| compound | case | functional | remark | result |
|---|---|---|---|---|
| hydroxylated α-quartz SiO<sub>2</sub>(10-10) with 7.6 vicinal Si–OH per nm² | band of the Si-O stretch of O bonded to Hf and Si (mixed with the bend of OH bonded to Hf and Si; one mode per cell) at the reacting site after the step O-H* + HfCl4 → O-HfCl3* + HCl, simulation cell of 1.3 nm² | r²SCAN+rVV10 | the product may have lower forms | average length of the stretching bonds 1.599 Å; Cartesian spring constant between the bonded atoms along the internuclear axis 26.6 eV/Å²; contribution of the assigned motion to the band 36 % |
| bare (0001) surface of α-Al<sub>2</sub>O<sub>3</sub> | band of the symmetric C-H stretch of CH3 bonded to Si (2 modes per cell) at the reacting site after the step SiMe3Cl → SiMe3* + Cl*, simulation cell of 1.4 nm² | rev-vdW-DF2 | other bonds also changed, which the equation doesn't show; the product may have lower forms | average length of the stretching bonds 1.103 Å |
| OH/H-terminated AlN(10-10) (one OH on each surface Al, one H on each surface N) | band of the O-H stretch of OH bonded to Al (one mode per cell) at the reacting site after the step O-H* + MoO2Cl2 → O-MoO2Cl* + HCl, simulation cell of 0.9 nm² | r²SCAN+rVV10 | the product may have lower forms | average length of the stretching bonds 0.960 Å; Cartesian spring constant between the bonded atoms along the internuclear axis 50.6 eV/Å² |
| β-Si<sub>3</sub>N<sub>4</sub>(0001) with 6.0 NH<sub>2</sub>/nm² and 6.0 NH/nm² | band of the antisymmetric N-H stretch of weakly hydrogen-bonded NH2 bonded to Hf and Si (one mode per cell) at the reacting site before the step N-Hf(NH2)(NEtMe)2* + NH3 → N-Hf(NH2)2(NEtMe)* + HNEtMe (earlier: Hf(NEtMe)4 binds at N-H and loses NEtMe as HNEtMe, then NH3 replaces the grafted group's NEtMe with NH2, releasing HNEtMe), simulation cell of 1.5 nm² | r²SCAN+rVV10 | - | average length of the stretching bonds 1.016 Å; Cartesian spring constant between the bonded atoms along the internuclear axis 40.3 eV/Å²; H···N hydrogen bond distance 2.58 Å |
| (001) facet of monoclinic HfO<sub>2</sub> hydroxylated to 7.6 bridging OH sites per nm² | band of the antisymmetric Hf-O stretch of O bonded to three Hf (the 3rd highest in wavenumber of 3 such; one mode per cell) at the reacting site after the step O-H* + O-HfCl3* → (O)2HfCl2* + HCl (earlier: HfCl4 binds at O-H and loses Cl as HCl; one surface proton had also moved), simulation cell of 1.1 nm² | GGA-PBEsol | the product may have lower forms | average length of the stretching bonds 2.000 Å |
| clean Ru(0001) | band of the antisymmetric N-C stretch of CH3 bonded to N (mixed with the rock of CH3 bonded to N; one mode per cell) at the reacting site before the step NMe2* → NMe* + CH3* (earlier: NMe2 is adsorbed alone), simulation cell of 1.0 nm² | rev-vdW-DF2 | - | average length of the stretching bonds 1.469 Å |
| clean Mo(110) | band of the C-H stretch of CH3 bonded to three Mo (one mode per cell) at the reacting site after the step AlMe2(OiPr) → AlMe(OiPr)* + Me*, simulation cell of 1.1 nm² | rev-vdW-DF2 | the product may have lower forms | average length of the stretching bonds 1.120 Å |
| (0001)-oriented hexagonal La<sub>2</sub>O<sub>3</sub> with a hydroxylated surface (OH coverage: 10.0 nm⁻²) | band of the symmetric La-O stretch of OH bonded to Hf and two La (one mode per cell) at the reacting site after the step O-H* + O-HfCl3* → (O)2HfCl2* + HCl (earlier: HfCl4 binds at O-H and loses Cl as HCl), simulation cell of 1.2 nm² | GGA-PBEsol | one of several forms of this termination; the product may have lower forms | average length of the stretching bonds 2.447 Å |
| (2×1)-reconstructed Si(100) surface with each dimer atom capped by a single H | band of the C-C stretch of CH bonded to two C (mixed with the bend of CH bonded to two C; 2 modes per cell) at the reacting site after the step Si-H* + Ir(acac)3 → Si-Ir(acac)2* + Hacac, simulation cell of 1.2 nm² | GGA-PBEsol | the product may have lower forms | average length of the stretching bonds 1.403 Å |
| clean Co(0001) | band of the N-H stretch of NH bonded to C and two Co (one mode per cell) at the reacting site after the step aniline → NHPh* + H* (aniline dissociates at a bond to H), simulation cell of 0.8 nm² | rev-vdW-DF2 | the product may have lower forms | average length of the stretching bonds 1.032 Å |
| clean Ni(111) | band of the antisymmetric Mo-O stretch of O bonded to Mo and Ni (one mode per cell) at the reacting site after the step MoO2Cl2 → MoO2Cl* + Cl*, simulation cell of 0.8 nm² | r²SCAN+rVV10 | the product may have lower forms | average length of the stretching bonds 1.756 Å; Cartesian spring constant between the bonded atoms along the internuclear axis 32.6 eV/Å² |
| amorphous InGaZnO<sub>4</sub> surface carrying 6.9 × 10¹⁴ OH/cm² | band of the O-H stretch of hydrogen-bonded OH bonded to Al and In (one mode per cell) at the reacting site before the step O-H* + O-AlCl2* → (O)2AlCl* + HCl (earlier: AlCl3 monomer binds at O-H and loses Cl as HCl), simulation cell of 1.2 nm² | rev-vdW-DF2 | one small patch, and a learned potential made the glass; other bonds also changed, which the equation doesn't show | average length of the stretching bonds 1.012 Å |